Calculated properties

r2SCAN+U gives Fe11O16 (space group Cmc2_1) a rigidity modulus of 68 GPa and a Young's modulus (Y) of 180 GPa.

r²SCAN predicts that AgInS2 (space group P6_3mc) has a ρ of 5.49 g/cc and an E_coh per atom of 3.33 eV per atom. Experimentally, AgInS2 (chalcopyrite, I-42d) has a density of 5 g/cm³ (X-ray).

r2SCAN+U predicts that NaCoTaO4 (space group P2_1/c) has a ρ of 6.88 g/cc and an energy relative to competing phases of 59 meV per atom.

HSE gives γ-CuI a calculated smallest valence-to-conduction band separation at the same k-point of 2.68 eV. When it is measured, the band gap is 3.1 eV (zincblende).